First-principles data

Formula; System; Theory; Remark; Outward E_kin of HF after escape (estimate for 1.415 eV recoil) [eV]
initially clean Ge(100)-p(2×2) (asymmetric dimers) with 6.3 HF/nm² added; recoil ejection of HF from the surface, outward-normal kick to the whole HF, not covalently bound to the surface, F topmost, 1.28 nm² surface cell at 0 K; r2SCAN molecular dynamics; "not checked against measurements; may be off, as the trajectory didn't conserve energy well"; 0.14